Crystal & System & Functional & Remark & Activation barrier (from the adsorbed state) [eV] \\
\hline
β-Si₃N₄(0001) with 6.0 × 10¹⁴ OH/cm² and 6.0 × 10¹⁴ NH/cm² & etch step (*N)2(*NH)SiF + HF(g) → (*N)2SiF2···*NH2 (HF adding across the Si-N back bond (to *NH)), 1.50 nm² cell & RPBE//r2SCAN+rVV10 & r2SCAN+rVV10 missed its lab check on barriers; the surface is metastable, as it has a lower form & 1.57 \\